Calculated properties

With DD-RSH-CAM, we obtain for a Hf atom occupying a Mg lattice site in MgAl2O4 spinel (Fd-3m, #227) a Hf–O nearest-neighbour bond length for charge -1 of 1.97 Å, an off-center distance of the Hf dopant, charge state -1 of 0.20 Å, a Hf–O nearest-neighbour bond length for charge -2 of 1.98 Å and an off-center distance of the Hf dopant, charge state -2 of 0.41 Å.